Fe6Cd4SbO12 (Fmm2) by PBE+U → largest spin moment on one atom 4.200 μB